PBE gives neutral Al on the Pt site (AlPt) in IrPtAl₂ (P4/mmm) (32-atom cell) a density of electronic states g(E) within roughly 0.4 eV on either side of the Fermi level of 0.278 states/eV per atom.

PBEsol predicts that CuRh2Se4 (Fd-3m) (remark: doubtful) has a density of electronic states g(E) within roughly 0.4 eV on either side of the Fermi level of 0.436 states/eV per atom.

PBEsol predicts that CoNi3Ge2Si2 (Pm) has a density of electronic states g(E) within roughly 0.4 eV on either side of the Fermi level of 0.357 states/eV per atom.

WC predicts that Hf substituting for Ta in Ta (Im-3m) (6.25% Hf) has a density of electronic states g(E) within roughly 0.4 eV on either side of the Fermi level of 1.310 states/eV per atom.

PBE predicts that η-carbide-type Zr₄Pd₂O (remark: doubtful) has a density of electronic states g(E) within roughly 0.4 eV on either side of the Fermi level of 0.978 states/eV per atom.

r²SCAN predicts that a neutral N monovacancy (VN) (site 3 of 6) in ordered W₀.₃₇₅Mo₀.₆₂₅N (Cm) (32-atom cell) has a density of electronic states g(E) within roughly 0.4 eV on either side of the Fermi level of 0.366 states/eV per atom.

PBEsol predicts that substitutional S on the N site (S_{N}) (site 2 of 4) in Ti₄V₃MoN₄ (Pmm2) (12.5% S) has a density of electronic states g(E) within roughly 0.4 eV on either side of the Fermi level of 0.743 states/eV per atom.

PBE gives neutral C on the B site (CB) in LiB₂C₄ (Cmmm) (28-atom cell) a density of electronic states g(E) within roughly 0.4 eV on either side of the Fermi level of 0.152 states/eV per atom.